| formula | case | theory | remark | result |
|---|---|---|---|---|
| La/F co-substituted polar orthorhombic ZrO₂, La at 3.12% of the cation sublattice and F at 1.56% of the anion sublattice | stress-free, one Zr₃₁LaO₆₃F SQS, homogeneous ferroelectric reversal, oxygen shifting across the cation planes via the Pbcm phase | r2SCAN+rVV10 | not checked against measurements | switching barrier 126.0 meV per formula unit; energy of the reversed state relative to the start, with the dopants left in place -0.1 meV per formula unit; spontaneous polarization (half the charge switched along c) 65.8 μC/cm² |
| wurtzite ZnO containing 33.3 at.% magnesium relative to total cations | biaxially strained (+3%) (0001) film, single Zn₃₂Mg₁₆O₄₈ SQS, coherent polarization reversal through the layered hexagonal phase | DFT (PBEsol) | not checked against measurements | switching barrier 64.0 meV per formula unit; energy of the reversed state relative to the start, with the dopants left in place -0.1 meV per formula unit |
| polar orthorhombic (Pca2_1) HfO₂, La on 12.5% of cation sites, Ti on 6.25% of cation sites, compensating O vacancies on 3.12% of O sites | zero stress, single Hf₂₆La₄Ti₂O₆₂ SQS cell, homogeneous polarization switching with polar and spacer layers interchanged | r2SCAN+rVV10 | not checked against measurements; the polar phase is strongly distorted; probably an upper bound; the band's highest image may be no saddle | switching barrier 30.3 meV per formula unit |
| layered Sr-doped Pca2₁ HfO₂, Sr on 6.25% of cation sites filling adjacent cation planes ⊥ b in turn, with compensating vacancies on 3.12% of O sites | stress-free Hf₃₀Sr₂O₆₂ supercell, uniform polarization switching with interchange of the polar and nonpolar layers | DFT (r2SCAN) | not checked against measurements | switching barrier 96.8 meV per formula unit; energy of the reversed state relative to the start, with the dopants left in place 43.8 meV per formula unit; spontaneous polarization (half the charge switched along c) 42.4 μC/cm² |
| polar orthorhombic (Pca21) HfO2 with Ti on 6.25% of the cation sites | (111) film at +1% biaxial strain, one quasi-random Hf30Ti2O64 cell, uniform polarization reversal with oxygen crossing the cation planes, through Pbcm | DFT (r2SCAN) | not checked against measurements | switching barrier 178.7 meV per formula unit; energy of the reversed state relative to the start, with the dopants left in place 2.4 meV per formula unit; spontaneous polarization (half the charge switched along c) 73.1 μC/cm² |
| ZrO₂ (Pca2₁) | stress-free, uniform polarization reversal with the polar and spacer layers swapping roles | r2SCAN+rVV10 | not checked against measurements; the band's highest image may be no saddle; another path to the same state is lower | switching barrier 109.1 meV per formula unit |
| polar orthorhombic (Pca21) ZrO2 with Sr on 3.12% of the cation sites and compensating vacancies on 1.56% of the O sites | (111) film at -3% biaxial strain, one quasi-random Zr31SrO63 cell, uniform polarization reversal with oxygen crossing the cation planes, through Pbcm | DFT-LDA | not checked against measurements | switching barrier 102.6 meV per formula unit; energy of the reversed state relative to the start, with the dopants left in place -2.8 meV per formula unit; spontaneous polarization (half the charge switched along c) 62.0 μC/cm² |
| Sc,Nb-codoped polar orthorhombic HfO₂ (Pca2₁) with 6.25% Sc and 6.25% Nb on the cation sites | zero external stress, single Hf₂₈Sc₂Nb₂O₆₄ SQS cell, concerted ferroelectric switching via tetragonal geometry | r2SCAN+rVV10 | not checked against measurements | switching barrier 78.4 meV per formula unit; energy of the reversed state relative to the start, with the dopants left in place -0.7 meV per formula unit; spontaneous polarization (half the charge switched along c) 54.5 μC/cm² |
| Sc,Ta-codoped polar orthorhombic ZrO₂ (Pca2₁) with 3.12% Sc and 3.12% Ta on the cation sites | stress-free, one Zr₃₀ScTaO₆₄ SQS, most favourable unconstrained ferroelectric reversal path identified in a cell of 32 f.u. | HSE06 on r2SCAN+rVV10 geometries | not checked against measurements | switching barrier 38.7 meV per formula unit |
| Pca2₁ HfO₂ with 6.25% Si on the cation sites | (111)-oriented film at 0% epitaxial strain, biaxial, one Hf₃₀Si₂O₆₄ special quasirandom structure, uniform switching through the Pbcm phase, oxygen ions passing through the cation planes | DFT (PBEsol) | not checked against measurements | switching barrier 195.3 meV per formula unit; energy of the reversed state relative to the start, with the dopants left in place 0.2 meV per formula unit; spontaneous polarization (half the charge switched along c) 80.3 μC/cm² |
| wurtzite GaN with Mg on 25% of the cation sites and Hf on 25% of the cation sites | stress-free, one quasi-random Ga24Mg12Hf12N48 cell, lowest unconstrained path found for polarization reversal in 48 formula units | DFT (PBEsol) | not checked against measurements | switching barrier 66.3 meV per formula unit |
| o-HfO₂ (Pca2₁, polar) with 3.12% of O sites vacant and uncompensated | (111) film at -2% biaxial strain, Hf32O62 cell, lowest unconstrained path found for polarization reversal in 32 formula units | DFT-LDA | not checked against measurements; a path that begins at a vacancy wasn't tried | switching barrier 28.0 meV per formula unit |
| Pca2₁ Hf₀.₅Zr₀.₅O₂ with 6.25% Ce on the cation sites | Hf₁₅Zr₁₅Ce₂O₆₄ SQS (one configuration), (111) film strained biaxially by -3%, collective polarization reversal, o-t-o path | DFT (PBEsol) | not checked against measurements | switching barrier 35.5 meV per formula unit; energy of the reversed state relative to the start, with the dopants left in place 12.0 meV per formula unit; spontaneous polarization (half the charge switched along c) 56.8 μC/cm² |
| Pca2₁ Hf₀.₅Zr₀.₅O₂ with 6.25% Al on cation sites, compensated by vacancies on 1.56% of O sites | biaxially strained (-1%) (001) film, single Hf₁₅Zr₁₅Al₂O₆₃ SQS, coherent polarization reversal by exchange of the polar and nonpolar spacer layers | r2SCAN+rVV10 | not checked against measurements | switching barrier 39.9 meV per formula unit; energy of the reversed state relative to the start, with the dopants left in place 26.9 meV per formula unit; spontaneous polarization (half the charge switched along c) 45.1 μC/cm² |
| wurtzite AlN containing 16.7 at.% lutetium relative to total cations | biaxially strained (+3%) (0001) film, single Al₄₀Lu₈N₄₈ SQS, coherent polarization reversal through the layered hexagonal phase | DFT (r2SCAN) | not checked against measurements | switching barrier 200.6 meV per formula unit; energy of the reversed state relative to the start, with the dopants left in place 1.3 meV per formula unit; spontaneous polarization (half the charge switched along c) 105.8 μC/cm² |
| polar orthorhombic (Pca2_1) HfO₂, La on 3.12% of cation sites, Al on 3.12% of cation sites, compensating O vacancies on 1.56% of O sites | stress-free, one Hf₃₀LaAlO₆₃ SQS, most favourable unconstrained ferroelectric reversal path identified in a cell of 32 f.u. | DFT-LDA | not checked against measurements | switching barrier 35.9 meV per formula unit |
| Pca2₁ ZrO₂ with Ce on 12.5% of the cation sites, clustered on neighbouring sites | stress-free Zr₂₈Ce₄O₆₄ supercell, uniform polarization switching with interchange of the polar and nonpolar layers | r2SCAN+rVV10 | not checked against measurements | switching barrier 21.7 meV per formula unit; energy of the reversed state relative to the start, with the dopants left in place 7.9 meV per formula unit; spontaneous polarization (half the charge switched along c) 45.9 μC/cm² |
| Mo-doped polar orthorhombic (Pca2_1) HfO₂ with Mo on 6.25% of the cation sites and compensating vacancies on 3.12% of the cation sites | stress-free, one Hf₂₉Mo₂O₆₄ SQS, homogeneous ferroelectric reversal, oxygen shifting across the cation planes via the Pbcm phase | DFT-LDA | not checked against measurements | switching barrier 150.0 meV per formula unit; energy of the reversed state relative to the start, with the dopants left in place 3.8 meV per formula unit; spontaneous polarization (half the charge switched along c) 67.3 μC/cm² |
| polar orthorhombic (Pca21) HfO2 with Sn on 25% of the cation sites | stress-free, one quasi-random Hf24Sn8O64 cell, uniform polarization reversal with oxygen crossing the cation planes, through Pbcm | r2SCAN+rVV10 | not checked against measurements | switching barrier 167.8 meV per formula unit; energy of the reversed state relative to the start, with the dopants left in place 1.0 meV per formula unit; spontaneous polarization (half the charge switched along c) 76.0 μC/cm² |
| wurtzite Al₀.₆₇Sc₀.₃₃N containing 12.5 at.% boron relative to total cations | stress-free, one Al₂₆Sc₁₆B₆N₄₈ SQS, homogeneous ferroelectric reversal along the path through the layered-hexagonal nonpolar reference | HSE06 on r2SCAN+rVV10 geometries | not checked against measurements | switching barrier 169.7 meV per formula unit |
| polar orthorhombic HfO₂ containing Si on 3.12% of cation sites and uncompensated V_O on 3.12% of O sites | zero external stress, single Hf₃₁SiO₆₂ SQS cell, concerted ferroelectric switching via tetragonal geometry | HSE06 on r2SCAN+rVV10 geometries | not checked against measurements; the tetragonal structure is distorted | switching barrier 53.7 meV per formula unit |
| Pca2₁ HfO₂ with 12.5% Fe on cation sites, compensated by vacancies on 3.12% of O sites | stress-free, one Hf₂₈Fe₄O₆₂ SQS, most favourable unconstrained ferroelectric reversal path identified in a cell of 32 f.u. | HSE06 on r2SCAN+rVV10 geometries | not checked against measurements; the saddle is unconfirmed | switching barrier 63.9 meV per formula unit |
| wurtzite ZnO containing 41.7 at.% magnesium relative to total cations | stress-free, one Zn₂₈Mg₂₀O₄₈ SQS, most favourable unconstrained ferroelectric reversal path identified in a cell of 48 f.u. | DFT (r2SCAN) | not checked against measurements; its saddle is one of uniform reversal | switching barrier 47.6 meV per formula unit |
| polar orthorhombic (Pca2_1) ZrO₂, Al on 3.12% of cation sites, Y on 3.12% of cation sites, compensating O vacancies on 1.56% of O sites | zero stress, single Zr₃₀AlYO₆₃ SQS cell, homogeneous polarization switching with polar and spacer layers interchanged | DFT (r2SCAN) | not checked against measurements | switching barrier 24.6 meV per formula unit; energy of the reversed state relative to the start, with the dopants left in place 20.3 meV per formula unit; spontaneous polarization (half the charge switched along c) 41.9 μC/cm² |